Q: What does PBEsol give for a neutral vacancy on the vanadium sublattice (next to 4 C and 2 N) in cubic V₄C₃N [No. 221] (32 atoms per supercell, pure elements as reference)?
A: The formation energy is 3.8 eV.

Q: What does PBEsol give for neutral antisite In on the Sc sublattice in rhombohedral ScIn₂GaO₆ [No. 146] (40 atoms per supercell, pure elements as reference)?
A: The formation energy is 4.8 eV.